First-principles data

Ba3Sn3Bi4 [#6] / r²SCAN / density: 6.67 g/cm^3 / E_compound − E_competing phases: 133 meV per atom / energy of cohesion: 3.06 eV atom⁻¹ / D(EF): 0.19 per eV per atom